First-principles data

TiSrF5 in No. 15, P = 4.5 GPa
functional: PBEsol+DMFT
largest lasting moment of a d shell in the paramagnet: 0.983 μB
largest instantaneous moment of a d shell: 1.220 μB

RhPd in I41/amd
functional: PBEsol+DMFT
largest lasting moment of a d shell in the paramagnet: 0.250 μB
largest instantaneous moment of a d shell: 1.314 μB
mass enhancement of the quasiparticles: 1.292

Rh2LaB2O in No. 139, +4.5% [110]/[001] shear strain
functional: PBEsol+DMFT
largest lasting moment of a d shell in the paramagnet: 0.000 μB
largest instantaneous moment of a d shell: 1.242 μB
mass enhancement of the quasiparticles: 1.025

epsilon-InNi in No. 191
functional: PBEsol+DMFT
largest lasting moment of a d shell in the paramagnet: 0.059 μB
largest instantaneous moment of a d shell: 0.983 μB
mass enhancement of the quasiparticles: 1.311

Pd7Fe2 in No. 69
functional: PBEsol+DMFT
largest lasting moment of a d shell in the paramagnet: 3.029 μB
largest instantaneous moment of a d shell: 3.134 μB

Ni7Cu in Fm-3m, on the lattice of Pd7Cu
functional: PBEsol+DMFT
largest lasting moment of a d shell in the paramagnet: 0.642 μB
largest instantaneous moment of a d shell: 1.053 μB
mass enhancement of the quasiparticles: 5.037

VHf4S6Se4 in No. 156
functional: PBEsol+DMFT
largest lasting moment of a d shell in the paramagnet: 1.130 μB
largest instantaneous moment of a d shell: 2.005 μB
mass enhancement of the quasiparticles: 2.078

Al4TiIr2 in No. 166, lattice fixed to that of Ir2CuAl4
functional: PBEsol+DMFT
largest lasting moment of a d shell in the paramagnet: 0.100 μB
largest instantaneous moment of a d shell: 1.594 μB
mass enhancement of the quasiparticles: 1.073